DFT results

With r²SCAN, we obtain for HfMnAl intermetallic (Imma, #74) a maximum magnetic moment on an individual atom of 3.25 μB, a saturation magnetic polarisation J$_{s}$ of 0.00 T, a modulus of the electron spin polarization P(E$_{F}$) of 0.00 % and a lowest energy among non-FM spin configurations, referenced to FM of -9 meV per magnetic atom.
Calculations on Pr$_{2}$Mn$_{4}$GeSiC$_{2}$ (Amm2, #38) with r²SCAN yield a formation energy from the elements of -0.40 eV atom⁻¹.
Calculations on NaTcO(AsO4) (C2/c) with HSE yield a theoretical E$_{g}$ of 2.58 eV.
Calculations on TiSb$_{2}$O$_{7}$ (Pnma, #62) (no spin) with r2SCAN+rVV10 yield a formation energy from the elements of -2.03 eV atom⁻¹.
With r²SCAN, we obtain for the (102) facet of Fe$_{2}$CoNi intermetallic (P4/mmm, #123) a specific surface energy of 2.18 J/m2.
Calculations on RbK2Na6Sb3(10-11) (P-3m1, no. 164) with r²SCAN yield a specific surface energy of 0.31 J/m2.
Calculations on RhVS$_{4}$ (rhodium vanadium sulfide) (Pnma, #62) with r2SCAN+rVV10 yield a net magnetic moment μ of 0.33 μ_B/atom.
Calculations on CoPtGa$_{2}$Te$_{6}$ (cobalt platinum gallium telluride) (P$\bar{3}$m1, #164) with r2SCAN+rVV10 yield a formation energy from the elements of -0.32 eV atom⁻¹.
With r²SCAN, we obtain for Nb$_{2}$SiO$_{5}$ (C2/c, #15) a mean atomic volume of 12.0 Å3/atom.
With r²SCAN, we obtain for manganese(VI) oxide (MnO$_{3}$) (R$\bar{3}$c, #167) a calculated density of 4.49 g/cm^3, an energy relative to the most stable decomposition products of 516 meV atom⁻¹, a crystal binding energy relative to isolated atoms of 3.91 eV atom⁻¹ and a DOS at the Fermi level of 0.27 per eV per atom.
With HSE, we obtain for CuAl$_{2}$PN$_{4}$ (Pc, #7) a theoretical direct band gap of 3.86 eV.
Calculations on CaMgCoSnS4 (I-4m2) with r²SCAN yield a net magnetic moment μ of 0.00 μ_B/atom.
With r²SCAN, we obtain for VAu intermetallic (P4/nmm, #129) a calculated density of 12.84 g/cm^3, a crystal binding energy relative to isolated atoms of 4.15 eV atom⁻¹ and a DOS at the Fermi level of 0.096 per eV per atom.
With r²SCAN, we obtain for the (210) facet of NbNiGe (niobium nickel germanide) (Pnma, #62) (no spin) a specific surface energy of 1.97 J/m2.
With r2SCAN+rVV10, we obtain for IrI2Br2 (P-1, no. 2) a formation energy from the elements of -0.22 eV atom⁻¹.
With HSE, we obtain for NiFe2V4B7N7Br6Cl8 (P1) a theoretical direct band gap of 2.43 eV.